* YScInN3 (I4mm, no. 107), +2% biaxial strain in the (100) plane: DFT (PBEsol) (remark: doubtful) orientationally averaged effective hole mass (harmonic average) 0.363 mₑ
* Cs2PdC2 (P-3m1, no. 164): DFT (PBEsol) orientationally averaged effective hole mass (harmonic average) 0.588 mₑ
* HfPtS4 (P2/m, no. 10), +1.6% uniaxial strain along [001], other dimensions held: PBE+D3(BJ) orientationally averaged effective hole mass (harmonic average) 0.645 mₑ, strain-induced change in total energy 1.388 meV per atom, stress along the uniaxial loading direction (positive for tension) 1.604 GPa
* GaY2BN4 (P3m1, no. 156): DFT (PBEsol) orientationally averaged effective hole mass (harmonic average) 1.758 mₑ
* Hg2SO4 (P2/c), -2% biaxial strain in the (001) plane: r2SCAN+rVV10 orientationally averaged effective hole mass (harmonic average) 0.508 mₑ
* Ba2ZrTiO6 (P4/mmm, no. 123), -3% biaxial strain in the (001) plane: DFT (PBEsol) (remark: doubtful) orientationally averaged effective hole mass (harmonic average) 1.148 mₑ, strain-induced change in total energy 30.90 meV per atom
* BaPbTi2O6 (Pmm2, no. 25), +4.5% shear strain between [001] and [010]: DFT (PBEsol) (remark: doubtful) orientationally averaged effective hole mass (harmonic average) 0.896 mₑ
* Bi2Al4O9 (Pbam, no. 55), +2% biaxial strain in the (001) plane, other dimensions held: DFT (PBEsol) orientationally averaged effective hole mass (harmonic average) 2.145 mₑ, mean in-plane stress σ_∥ (positive = tensile) 4.878 GPa
* Mg4NSbCl2 (I-4m2, no. 119): DFT (PBEsol) (remark: doubtful) orientationally averaged effective hole mass (harmonic average) 0.510 mₑ
* Cd4CCl4 (I4/mmm, no. 139): DFT (PBEsol) orientationally averaged effective hole mass (harmonic average) 1.265 mₑ
* RbNaH2 (P4/mmm, no. 123): TPSS orientationally averaged effective hole mass (harmonic average) 0.950 mₑ
* Pb2HfSnO6 (Pmm2, no. 25): DFT (PBE) (remark: doubtful) orientationally averaged effective hole mass (harmonic average) 0.679 mₑ
* BaSrSnTiO6 (Pmmm): r2SCAN meta-GGA orientationally averaged effective hole mass (harmonic average) 1.197 mₑ
* vacancy-ordered double perovskite Cs2SnI6, -2.25% uniaxial strain along [111]: DFT (PBE) (remark: doubtful: the gap is so narrow that the bands may be inverted) orientationally averaged effective hole mass (harmonic average) 0.973 mₑ
* AgScF4 (R-3m): rev-vdW-DF2 (remark: doubtful) orientationally averaged effective hole mass (harmonic average) 4.697 mₑ
* CsSrBr3 (Pnma, no. 62), -2.25% uniaxial strain along [010]: DFT (PBEsol) (remark: doubtful) orientationally averaged effective hole mass (harmonic average) 1.168 mₑ
* K2TaNbO6 (P4mm, no. 99), +2% biaxial strain in the (001) plane: DFT (PBEsol) (remark: doubtful) orientationally averaged effective hole mass (harmonic average) 1.567 mₑ
* AgLi3Se2 (R-3m, no. 166): LAK orientationally averaged effective hole mass (harmonic average) 0.629 mₑ
* InAl5P6 (Cm, no. 8): revPBE orientationally averaged effective hole mass (harmonic average) 0.422 mₑ
* PbFCl (P63/mmc, no. 194), +0.5% uniaxial strain along [0001]: DFT (PBEsol) orientationally averaged effective hole mass (harmonic average) 0.802 mₑ, strain-induced change in total energy -0.001 meV per atom, stress along the uniaxial loading direction (positive for tension) 0.167 GPa
* KNaSbNbO6 (F-43m), -1.5% biaxial strain in the (110) plane: DFT (PBE) (remark: doubtful) orientationally averaged effective hole mass (harmonic average) 1.438 mₑ
* B3PSb2 (P3m1, no. 156): DFT (PBEsol) orientationally averaged effective hole mass (harmonic average) 0.231 mₑ
* Sc2GaN3 (C2/m), -3% uniaxial strain along [100]: GLLB-SC orientationally averaged effective hole mass (harmonic average) 0.632 mₑ
* Hf2Pt2Se3S5, sheet: DFT (PBE) orientationally averaged effective hole mass (harmonic average) 0.271 mₑ